DFT results

ordered CsZn₁.₅Cd₂.₅PAs₂ (Fmm2)
functional: PBEsol
mean atomic volume: 24.7 Å^3/atom

GaBN2 (Amm2)
functional: PET-OMat-S (machine-learned potential)
remark: doubtful: it includes the strain energy of another functional's geometry
enthalpy of formation: -0.56 eV atom⁻¹

Pt₅Sn (C2/m), (100)-oriented surface, 16.7 Å thin film
functional: HISS
D(E) averaged from about 0.2 eV below to about 0.2 eV above EF: 0.595 states/eV per atom

zircon-type scandium vanadate (I4₁/amd), germanium dopant on an oxygen site, 1-in-24 replacement
functional: r2SCAN
M_tot per cell: 1.999 μ_B

MgLa2 (Cmcm), (001) surface, 8.6 Å film
functional: HSE06
remark: doubtful: the cells may differ in a second way, such as a distortion that only some of them made, so their differences needn't come from the stated change
WF: 3.05 eV

HfTe2 (R-3m), sheet, 1 layer
functional: HSE06+D3(BJ)
remark: doubtful
calculated direct gap Eg,dir: 1.158 eV

Ge₆SSeTe₄ (P3m1), tin dopant on a germanium site (site 3 of 6), 4.17% Sn doping
functional: r2SCANh
calculated widest gap in the density of states around EF: 0.703 eV
calculated highest occupied to lowest unoccupied eigenvalue gap: 0.703 eV

RuNi₄Al₅ (P4/mmm), (110)-oriented surface, 4.1 Å thin film
functional: GAM
D(E) averaged from about 0.2 eV below to about 0.2 eV above EF: 0.668 states/eV per atom

Ba₃Y₂O₆ (I4/mmm), (101)-oriented surface, 12.8 Å thin film
functional: r2SCAN
ionization potential (IP): 4.15 eV

ordered Si₀.₅Sn₀.₅ (P2/m), neutral silicon-on-tin antisite (next to 4 Sn), tin-rich, 24 atoms/cell
functional: vdW-DF2
remark: doubtful: it includes the strain energy of another functional's geometry
formation energy: -1.28 eV

LaCoAl (C2/m)
functional: PBEsol+DMFT
maximum long-time d-shell magnetic moment in the paramagnetic phase: 0.168 μ_B
max. d-shell μ_inst: 1.403 μ_B
m*/m_band: 1.242

Fr₃MnO₄ (Imm2), sulfur dopant on an oxygen site (6-fold site), 1-in-16 replacement
functional: PBEsol
M_tot per cell: 8 μ_B
largest local spin magnetic moment μ_spin: 1.444 μ_B